Computed values

When VB4 (space group Immm) is calculated with HISS, the Debye temperature derived from elastic moduli is 1319 K. We ran PET-OMat-S (machine-learned potential) on AlNb2N (space group P63/mmc) and found that its elastic modulus C44 is 136.0 GPa, its isotropic Poisson ratio (VRH) is 0.310, its aggregate compressional wave velocity V_P is 6.612 km/s, its speed of sound (shear waves, polycrystal) is 3.467 km/s and its Debye temperature derived from elastic moduli is 476.1 K. We ran DFT-r2SCAN on Hf3RhMn2Al3 (space group P-62m) and found that its elastic modulus C13 is 115.4 GPa, its elastic modulus C33 is 128.9 GPa, its elastic modulus C44 is 81.78 GPa, its maximum site-projected spin moment is 3.132 μ_B, its isotropic Poisson ratio (VRH) is 0.341 and its aggregate compressional wave velocity V_P is 4.461 km/s. We ran DFT-r2SCAN on Ta2AgNaN4 (space group P1) (at 2 GPa) and found that its hole conductivity effective mass (directional harmonic mean) is 1.349 mₑ. When La4BiTe3 (space group Cmmm) is calculated with HSE12s, the volume per atom is 34.5 Å3/atom. We ran r2SCAN+D3(BJ) on BaP2O4H4 (space group Ccce) (+1% uniaxial strain along [001], other dimensions held) and found that its hole conductivity effective mass (directional harmonic mean) is 1.527 mₑ. When ZrTeS4 (space group P2/m) is calculated with PET-OMAD-S+D3(BJ) (machine-learned potential), the lowest optical-branch frequency at the BZ center (negative for an imaginary mode) is 62.85 cm^-1. When PdRuHf2P2 (space group Ama2) is calculated with DFT-PBEsol, the formation energy is -0.81 eV/atom.